{"compound": "O₂ on clean Ir(111)", "system": "adsorbed without dissociation, 0.98/nm²", "method": "RPBE", "shortest O-Ir bond length between adsorbate and surface [Å]": 1.99}